We ran HISS on Ge substituting for Sb in La3Mn2Sb3O14 (space group R-3m) (1 in 6) and found that its cell spin magnetic moment is 19 μB.

We ran rVV10 on As replacing Se in GaPSe₄ (space group P4̄2c) (1 in 32) and found that its cell spin magnetic moment is 1 μB and its largest local magnetic moment (spin contribution) is 0.143 μB.

We ran DFT-PBEsol on H replacing O (3-fold site) in WZnO₄ (space group P2/c) (1 in 16) (remark: doubtful: the moment doesn't fit the electron count, so bands are partly filled on this k-mesh) and found that its cell spin magnetic moment is 0.895 μB and its largest local magnetic moment (spin contribution) is 0.234 μB.

When In replacing Zr in ZrS₃ (space group P2₁/m) (1 in 8) is calculated with DFT (LDA), the cell spin magnetic moment is 0.944 μB and the largest local magnetic moment (spin contribution) is 0.218 μB.

We ran r2SCAN+D3(BJ) on the neutral H vacancy (site 3 of 3) in NaH₃O₂ (space group Pbca) (48-atom cell) and found that its cell spin magnetic moment is 1 μB.

We ran DFT (LDA) on Cl replacing O (site 1 of 3) in Nb₂SrO₆ (space group C2/m) (1 in 18) and found that its cell spin magnetic moment is 1 μB and its largest local magnetic moment (spin contribution) is 0.620 μB.

We ran HSE06+D3(BJ) on Bi replacing Se (site 1 of 9) in Zr₂Hf₃SSe₉ (space group P3m1) (1 in 36) (remark: doubtful) and found that its cell spin magnetic moment is 0.000 μB and its largest local magnetic moment (spin contribution) is 0.000 μB.

When Ga replacing Al (13-fold site) in β-Al₉Mn₃Si (1 in 18) is calculated with DFT (r2SCAN) (remark: doubtful: the moment doesn't fit the electron count, so bands are partly filled on this k-mesh), the cell spin magnetic moment is 10.44 μB and the largest local magnetic moment (spin contribution) is 2.018 μB.

When Cd substituting for Cu in delafossite LaCuO2 (space group R-3m) (12.5% Cd) is calculated with DFT (r2SCAN), the cell spin magnetic moment is 1 μB and the largest local magnetic moment (spin contribution) is 0.146 μB.

When neutral Te on the Sn site in SnGeSeTe (space group R3m) (28-atom cell) is calculated with DFT-PBEsol (remark: doubtful), the cell spin magnetic moment is 0.402 μB and the largest local magnetic moment (spin contribution) is 0.081 μB.

We ran vdW-DF2 on In substituting for Co (site 1 of 2) in Co3Se4O10Cl2 (space group C2/m) (1 in 6) (remark: doubtful: the cells may be in different spin or electronic states, so their differences needn't come from the stated change) and found that its cell spin magnetic moment is 14 μB.

We ran MGGAC on the neutral O vacancy (site 2 of 6) in MnCrIn₂O₆ (space group P1) (30-atom cell) and found that its cell spin magnetic moment is 21.02 μB and its largest local magnetic moment (spin contribution) is 4.304 μB.

When Ga replacing Si in akimotoite (MgSiO₃) (space group R3̄) (1 in 8) is calculated with rVV10, the cell spin magnetic moment is 0.999 μB and the largest local magnetic moment (spin contribution) is 0.092 μB.

We ran DFT (r2SCAN) on the neutral Ga vacancy in Ga₂Na₂SSe₃ (space group C2) (48-atom cell) and found that its cell spin magnetic moment is 1 μB and its largest local magnetic moment (spin contribution) is 0.272 μB.

We ran AM05 on Na substituting for Sn in Sr2SnO4 (space group P42/ncm) (1 in 4) and found that its cell spin magnetic moment is 3.002 μB and its largest local magnetic moment (spin contribution) is 0.516 μB.

We ran DSH on the neutral K vacancy in AgKRbP (space group P2₁/m) (32-atom cell) and found that its cell spin magnetic moment is 1 μB and its largest local magnetic moment (spin contribution) is 0.168 μB.